Simulation summary

| compound | space group | system | method | volume that one added O atom takes up [Å³] | change of the cell's net moment with one O atom added [μB] |
|---|---|---|---|---|---|
| ScFeB₄ | Pbam, no. 55 | O in an interstitial position | r²SCAN | 12.2 | 0.00 |
| HfZr₄N₅ | I4/m, no. 87 | O in an interstitial position | r²SCAN | 11.1 | 0.00 |
| NbSiO4 | I41/amd | interstitial O | r²SCAN | -9.1 | 1.33 |